Task: estimate the DFT-HSE06 result for B on C's site in CaB2C2 in I4/mcm.
Answer: charge-state transition level (+/0) referenced to the VBM 0.04 eV, charge-state transition level (+/0) under the CBM 0.95 eV, charge-state transition level (0/-) referenced to the VBM 0.65 eV and charge-state transition level (0/-) under the CBM 0.35 eV

Q: What does r²SCAN+rVV10 give for Au(111) in contact with K-terminated KMgF3(001)?
A: The interfacial distance is 3.03 Å.

Task: estimate the DFT-r2SCAN result for the 193Ir Mössbauer spectrum of BaIr2GeB in I4mm.
Answer: QS(Ir) 4.33 mm/s, principal EFG component Vzz at the Ir site 27.1 ×10²¹ V/m² and ηQ(Ir) 0.46

Q: What does r²SCAN+rVV10 give for TaS2 in R-3m?
A: The luminous transmittance T_lum for a 10 nm thin film is 52 %.

Task: estimate the r²SCAN+rVV10 result for Hg3BeTe4 in P-43m.
Answer: principal EFG component Vzz at the Hg site 11.5 ×10²¹ V/m², ηQ(Hg) 0.00, magnitude of CQ(Hg) 108 MHz and highest Hg NQR frequency 54.0 MHz

Q: What does r²SCAN + SOC give for Fe7Co in P2/m?
A: The Co orbital magnetic moment (spin quantization axis along [1 0 0.12]) is 0.071 μ_B and the Co orbital magnetic moment (spin quantization axis along [−0.09 0 1]) is 0.075 μ_B.

Q: What does DFT-r2SCAN give for AgIrF6 in R-3?
A: The principal EFG component Vzz at the Ir site is 36.0 ×10²¹ V/m², the ηQ(Ir) is 0.15, the magnitude of CQ(Ir) is 711 MHz and the highest Ir NQR frequency is 357 MHz.

Q: What does r²SCAN with HSE06 band edges give for a Ba-on-Zn antisite defect (BaZn) in BaZn2O3 in Immm (at the allowed chemical potentials that minimize its formation energy) (remark: further charges may be stable)?
A: The midgap formation energy is 2.89 eV.